Calculated properties

harmonic transition-state theory on r2SCAN+rVV10//rev-vdW-DF2 gives the reaction Ni(iPr-amd)2* → Ni(CH3CH(CH3)NC(CH2)NCH(CH3)CH3)(iPr-amd)* + H* on Ni/Si-terminated NiSi(111) precovered with 3.9 Cl per nm² (1.54 nm² cell, iPr-amd: N,N'-diisopropylacetamidinate) (remark: the same calculation in rev-vdW-DF2 missed its lab check on clean surfaces' barriers; the surface itself rearranges; the layer rearranges into a higher form than its reference, and a lower one may exist; an adsorbed state may be short-lived; the saddle has no imaginary mode on a rigid slab; the search may have missed a lower arrangement of the layer; may be too fast, as any rise to the separated fragments isn't counted) a log10(k1/s⁻¹), forward step, T = 200 °C of -1.7, a log10(k1/s⁻¹), forward step, T = 300 °C of 0.8 and a log10(k1/s⁻¹), forward step, T = 400 °C of 2.5.
r2SCAN + T-matrix predicts that Pt at the Si position (Pt_Si) in 4H-SiC (4H phase, h site of the Si sublattice, -1 charge state, spin moment 3 μB) (remark: not checked against measurements; the defect's scattering is probably a little low; a charged defect's resonance can depend on the cell's size; leaves out scattering by the defect's spin or reorientation) has a lowest phonon scattering resonance frequency (sharp or broad) from phase-shift analysis of 3.0 THz.
r²SCAN predicts that Rh at the Sn position (Rh_Sn) in rutile SnO2 (P42/mnm) (total spin moment of 2 μB in the +1 charge state and 1 μB in the 0 charge state) (remark: such values missed their lab check) has a relaxation energy in charge state +1, from the equilibrium geometry of charge state 0 of 0.55 eV, a Huang–Rhys factor in charge state +1, starting from the geometry of charge state 0 of 10, an effective harmonic phonon energy of the q = +1 potential energy curve in the +1/0 configuration coordinate diagram of 42 meV, a relaxation energy in charge state 0, from the equilibrium geometry of charge state +1 of 0.57 eV, a Huang–Rhys factor in charge state 0, starting from the geometry of charge state +1 of 10 and an effective harmonic phonon energy of the q = 0 potential energy curve in the +1/0 configuration coordinate diagram of 43 meV.
rev-vdW-DF2 predicts that CoH(PF3)2* on Co/Si-terminated CoSi2(110) has a q_ads (Bader) of -0.45 e, an adsorption-induced work function change at a coverage of one adsorbate per 1.21 nm² of 0.34 eV and a wavenumber of the stiffest harmonic adsorbate mode of 1498 cm⁻¹.
HISS predicts that Cu at the Ti position (Cu_Ti) in anatase TiO2 (I41/amd) (total spin moment of 3 μB in the 0 charge state and 2 μB in the -1 charge state) (remark: the same atoms are lower as another defect; such values missed their lab check) has a relaxation energy in charge state 0, from the equilibrium geometry of charge state -1 of 1.36 eV, a Huang–Rhys factor in charge state 0, starting from the geometry of charge state -1 of 31, an effective harmonic phonon energy of the q = 0 potential energy curve in the 0/-1 configuration coordinate diagram of 39 meV, a relaxation energy in charge state -1, from the equilibrium geometry of charge state 0 of 1.13 eV, a Huang–Rhys factor in charge state -1, starting from the geometry of charge state 0 of 25 and an effective harmonic phonon energy of the q = -1 potential energy curve in the 0/-1 configuration coordinate diagram of 40 meV.
r²SCAN predicts that Ga on Al's site next to interstitial H in θ-Al2O3 (C2/m) (charge +1, C1 symmetry, local vibrational mode: the 2nd highest of 3, a bend or wag of H across its bonds to O and O) has a change in harmonic wavenumber upon deuteration at the defect's H site of -392.5 cm⁻¹ and a H/D wavenumber ratio in the harmonic approximation on deuteration of the defect of 1.378.
r2SCAN+rVV10 predicts that wurtzite GaN in which Mg replaces 18.8% of the cations and 6.25% of the N sites are left vacant for charge compensation (zero stress, single Ga39Mg9N45 SQS, homogeneous polarization switching via the nonpolar h-BN-like phase) has a transition-state volume per cation of 22.45 Å^3 and a (c/a)_TS of 1.347.
r2SCAN on HSE06 geometries predicts that Re on Hf's site in monoclinic HfO2 (P21/c) (charge +2, spin 1/2, about C1 symmetry, nucleus: O with 1 Re at 2.02 Å and 3 Hf at 2.22 to 2.35 Å, 2.02 Å from the atom with the most spin) (remark: in a test radical the isotropic part was over 25% off the all-electron value) has an isotropic hyperfine parameter a for ¹⁷O of -7.20 MHz and a ¹⁷O dipolar hyperfine coupling T (A∥ = a_iso + 2T) of -9.13 MHz.
r2SCAN+rVV10 on rev-vdW-DF2 geometries predicts that an ordered monolayer of the thiol C10H5F17S (R-SH → RS* + ½ H2, R = 1H,1H,2H,2H-perfluorodecyl) on bare Rh(111) (2.68 molecules per nm², 1 per cell) (remark: this kind of calculation missed its lab check; such changes were mostly too negative) has a work function shift ΔΦ on coating of -0.18 eV.
r2SCAN+rVV10//rev-vdW-DF2 predicts that the reaction HCOOH* → CHOH* + O* on Ir(111) precovered with 7.8 Cl per nm² (1.03 nm² cell) (remark: the same calculation in rev-vdW-DF2 missed its lab check on clean surfaces' barriers; the layer rearranges into a higher form than its reference, and a lower one may exist; the search may have missed a lower arrangement of the layer) has an Ea from the adsorbed reactant of 1.60 eV, a reverse barrier height, Eb,rev, from products at infinite separation on the surface of 1.00 eV and a transition-state energy relative to the gas-phase reactant of 1.25 eV.
r²SCAN predicts that cubic N1 Zr1 (Fm-3m) (shear plane (111), shear direction [1-10], remaining stresses zero) has an ε⊥ (normal to the slip plane) at shear strain γ = 21% of 4.3 %, an ε⊥ (normal to the slip plane) at shear strain γ = 24.5% of 5.8 %, an ε⊥ (normal to the slip plane) at shear strain γ = 28% of 7.3 % and an ε⊥ (normal to the slip plane) at shear strain γ = 31.5% of 9.0 %.
ωB97M-V/SMD//B3LYP-D4 with no outer waters predicts that [Cu(HO2)(H2O)5]²⁺ in aqueous solution (octahedral, triplet, ligand bound by 1 OH, protonated at coordinated O; ligand, in any protonation state: peroxide) (remark: a ligand is largely a radical, so the oxidation state is only formal) has an IAO-derived charge on the copper atom of 1.48 e, a HO2 ligand group charge from intrinsic atomic orbital analysis of 0.03 e, an average intrinsic atomic orbital (IAO) charge per coordinated water molecule of 0.10 e, a partial charge on the most positive H atom from intrinsic atomic orbital analysis of 0.449 e and an atomic spin population of copper of 0.80.
r²SCAN gives an extra Ta atom in amorphous W39Si23N38 (relaxed from the largest voids, mean over sites) (remark: this method missed its lab check; a learned potential made the glass; the glass settled further at some sites; other atoms move most in some hops; single hops understate the barrier to diffusion) a minimum migration energy for one hop of 1.85 eV and a transition-state solution energy for the easiest hop, relative to bulk tantalum of 1.22 eV.
PBEsol ΔSCF on r2SCAN+rVV10 geometries gives a C atom (in C8H21N3Ta; bonded to 2 H, N and C; one of 2 alike) of the adsorbed product of the step N-Ta(NtBu)(NEt2)2* + NH3 → N-Ta(NtBu)(NH2)(NEt2)* + HNEt2 (earlier: Ta(NtBu)(NEt2)3 binds at N-H and loses NEt2 as HNEt2) on β-Si3N4 (0001) facet functionalized with NH2 at 6.0/nm² and NH at 6.0/nm² (at a coverage of 0.67/nm²) (remark: its lab check passed, but had no case like this; the product may have lower forms) a C 1s binding energy (referenced to the vacuum level of the adsorbate-free surface, calibrated to one measured line) of 290.09 eV.
optB88-vdW//rev-vdW-DF2 predicts that the reaction AlClI3* → AlI3* + Cl* on Al/Cu-terminated θ-CuAl2(101) (remark: this method puts whole depositions too far uphill) has a ΔE of reaction with adsorbates at infinite separation of -0.59 eV.
r2SCAN+rVV10 on rev-vdW-DF2 geometries predicts that an ordered monolayer of the phosphonic acid C18H39O3P (R-PO(OH)2 → RPO3H* + ½ H2, R = octadecyl) on bare (110)-oriented tungsten surface (1-molecule cell, 3.54 molecules/nm²) (remark: this kind of calculation missed its lab check; such changes were mostly too negative) has a work function shift ΔΦ on coating of -2.28 eV.